Task: estimate the PET-MAD-S 1.6 (machine-learned potential) result for rock-salt TiN [Fm-3m] (-2% biaxial strain in the (111) plane).
Answer: energy relative to the unstrained cell 10.76 meV/atom and mean in-plane stress, positive in tension -9.250 GPa

Task: estimate the PET-MAD-S 1.6 (machine-learned potential) result for orthorhombic CuBa₂O₃ [Immm] (uniaxially strained by +1% along [001]).
Answer: energy relative to the unstrained cell 0.590 meV/atom and uniaxial stress, positive in tension 1.098 GPa

Task: estimate the r²SCAN+D3(BJ) result for rhombohedral Ga₄In₃P₆As [R3m] (+1.5% isotropic strain within the (0001) plane).
Answer: energy relative to the unstrained cell 5.185 meV/atom and mean in-plane stress, positive in tension 2.390 GPa

Task: estimate the r²SCAN+D3(BJ) result for trigonal Mo₂WS₅Te [P3m1] (+1% equibiaxial strain in (0001), other strain components zero).
Answer: energy relative to the unstrained cell 3.079 meV/atom and mean in-plane stress, positive in tension 2.545 GPa

Task: estimate the DFT-PBEsol result for trigonal ZnCd₃S₃Te [P3m1] (+3% isotropic strain within the (0001) plane).
Answer: energy relative to the unstrained cell 11.89 meV/atom and mean in-plane stress, positive in tension 2.411 GPa

Q: What does DFT-r2SCAN give for rhombohedral Ge₃Si₇ [R3m] (-0.75% isotropic strain within the (0001) plane)?
A: The energy relative to the unstrained cell is 1.627 meV/atom and the mean in-plane stress, positive in tension is -1.687 GPa.

Q: What does PBEsol+D3(BJ) give for rock-salt CaO [Fm-3m] (+5.4% shear strain between [110] and [001])?
A: The energy relative to the unstrained cell is 9.424 meV/atom and the shear stress is 4.288 GPa.

Q: What does SevenNet-0 (machine-learned potential) give for monoclinic Al₃InP₂Sb₂ [Cm] (+2% equibiaxial strain in (001), other strain components zero)?
A: The energy relative to the unstrained cell is 8.217 meV/atom and the mean in-plane stress, positive in tension is 2.393 GPa.

Task: estimate the CHGNet 0.3.0+D3(BJ) (machine-learned potential) result for Sn2S3Se [P-1] (-0.8% biaxial strain in the (100) plane).
Answer: energy relative to the unstrained cell 0.625 meV/atom and mean in-plane stress, positive in tension -0.553 GPa

Q: What does BEEF-vdW give for cubic AlCu [Pm-3m] (+2.4% equibiaxial strain in (001), other strain components zero) (remark: doubtful)?
A: The energy relative to the unstrained cell is 7.963 meV/atom.

Task: estimate the SevenNet-0 (machine-learned potential) result for tetragonal TiPbO₃ [P4mm] (uniaxial strain ∥ [100]: -3.6%, transverse dimensions constant).
Answer: energy relative to the unstrained cell 9.348 meV/atom and uniaxial stress, positive in tension -5.996 GPa

Task: estimate the PET-OMAD-S (machine-learned potential) result for monoclinic In₂TlRbCl₄ [P2/m] (+1.2% isotropic strain within the (010) plane).
Answer: energy relative to the unstrained cell 0.763 meV/atom and mean in-plane stress, positive in tension 0.308 GPa

Task: estimate the MACE-MPA-0 (machine-learned potential) result for rhombohedral Pb₃Sn₂Se₂Te₃ [R3m] (uniaxial strain ∥ [1-100]: -2.4%, transverse dimensions constant).
Answer: energy relative to the unstrained cell 3.829 meV/atom and uniaxial stress, positive in tension -1.623 GPa

Task: estimate the DFT-r2SCAN result for CdZn4Se5 [R3m] (-0.75% biaxial strain in the (0001) plane).
Answer: energy relative to the unstrained cell 0.998 meV/atom and mean in-plane stress, positive in tension -0.904 GPa

Task: estimate the optB88-vdW result for InGa2P2As [I-4m2] (+3.6% biaxial strain in the (001) plane, other dimensions held).
Answer: energy relative to the unstrained cell 25.25 meV/atom and mean in-plane stress, positive in tension 4.377 GPa

Q: What does SCAN+rVV10 give for orthorhombic SiS₂ [Pna2₁] (+1.5% equibiaxial strain in (001), other strain components zero)?
A: The energy relative to the unstrained cell is 2.215 meV/atom and the mean in-plane stress, positive in tension is 1.307 GPa.

Q: What does DFT-PBEsol give for trigonal Al₂BP₃ [P3m1] (-1.5% isotropic strain within the (0001) plane)?
A: The energy relative to the unstrained cell is 4.948 meV/atom and the mean in-plane stress, positive in tension is -3.084 GPa.

Q: What does PET-OMAD-S (machine-learned potential) give for wurtzite ZnS [P63mc] (+2% biaxial strain in the (10-10) plane, other dimensions held)?
A: The energy relative to the unstrained cell is 8.102 meV/atom and the mean in-plane stress, positive in tension is 3.252 GPa.

Q: What does rMS-RPBEl give for cubic Pb₅Sn₃Rh₄ [P-43m] (uniaxial strain ∥ [110]: +2.4%, transverse dimensions constant)?
A: The energy relative to the unstrained cell is 3.899 meV/atom and the uniaxial stress, positive in tension is 2.485 GPa.

Task: estimate the DFT-r2SCAN result for trigonal Al₂Ga₃BAs₆ [P3m1] (+1.6% equibiaxial strain in (0001), other strain components zero).
Answer: energy relative to the unstrained cell 6.333 meV/atom and mean in-plane stress, positive in tension 2.869 GPa

Q: What does DFT-r2SCAN give for monoclinic In₂C₃N₆ [C2/m] (uniaxially strained by -3% along [100])?
A: The energy relative to the unstrained cell is 2.418 meV/atom and the uniaxial stress, positive in tension is -2.213 GPa.

Task: estimate the CHGNet 0.3.0 (machine-learned potential) result for rhombohedral GaYCO [R-3m] (uniaxially strained by -1.5% along [1-100]).
Answer: energy relative to the unstrained cell 1.240 meV/atom and uniaxial stress, positive in tension -2.028 GPa

Q: What does MACE-MPA-0 (machine-learned potential) give for tetragonal SnCd₂SiAs₄ [I-42m] (uniaxially strained by +3.6% along [100])?
A: The energy relative to the unstrained cell is 3.433 meV/atom and the uniaxial stress, positive in tension is 1.174 GPa.

Task: estimate the DFT-r2SCAN result for wurtzite InP (uniaxial strain ∥ [11-20]: -2.4%, transverse dimensions constant).
Answer: energy relative to the unstrained cell 5.591 meV/atom and uniaxial stress, positive in tension -2.950 GPa

Task: estimate the r²SCAN+rVV10 result for tetragonal SnHg₂SiAs₄ [I-4] (+2% equibiaxial strain in (001), other strain components zero).
Answer: energy relative to the unstrained cell 8.606 meV/atom and mean in-plane stress, positive in tension 2.538 GPa

Task: estimate the rMS-RPBEl result for MgTa2O6 [P42/mnm] (+1.6% uniaxial strain along [110]).
Answer: energy relative to the unstrained cell 2.865 meV/atom and uniaxial stress, positive in tension 5.183 GPa

Task: estimate the MS0 result for C [Fd-3m] (+2.4% biaxial strain in the (110) plane).
Answer: energy relative to the unstrained cell 24.55 meV/atom and mean in-plane stress, positive in tension 28.55 GPa

Q: What does DFT-PBEsol give for wurtzite AlSb (+1.5% isotropic strain within the (0001) plane)?
A: The energy relative to the unstrained cell is 4.745 meV/atom and the mean in-plane stress, positive in tension is 1.716 GPa.

Task: estimate the DFT-r2SCAN result for Rb2SeCl4IBr [I4mm] (+2.4% biaxial strain in the (110) plane).
Answer: energy relative to the unstrained cell 2.304 meV/atom and mean in-plane stress, positive in tension 0.446 GPa

Task: estimate the r²SCAN+D3(BJ) result for hexagonal Ti₃Zr₃Ge₂As [P-62m] (+2% isotropic strain within the (0001) plane) (remark: doubtful).
Answer: energy relative to the unstrained cell 9.736 meV/atom

Q: What does SCAN+rVV10 give for monoclinic NbP₂ [C2/m] (-1% isotropic strain within the (001) plane)?
A: The energy relative to the unstrained cell is 3.396 meV/atom and the mean in-plane stress, positive in tension is -3.323 GPa.

Q: What does MACE-MPA-0 (machine-learned potential) give for PbSnSSe [P2/m] (+0.8% biaxial strain in the (010) plane)?
A: The energy relative to the unstrained cell is 0.885 meV/atom and the mean in-plane stress, positive in tension is 0.635 GPa.